Computed values

1. amorphous Al₂O₃ surface with OH at an areal density of 7.2 nm⁻², surface Al atom (bonded to 4 O, and to C of the adsorbate; 1.5 Å below the adsorbate-free surface's top heavy atom) beside reacted AlMe3 (split into C2H6Al (on O) and CH3 (on Al)), at a coverage of 0.90/nm²: r2SCAN on r2SCAN+rVV10 geometries (remark: one small patch, and a learned potential made the glass; the surface is metastable, as it has a lower form; other products may be lower) Bader charge of Al (ground state) 2.46 e, Bader charge of Al (with the core hole, counting its charge) 2.74 e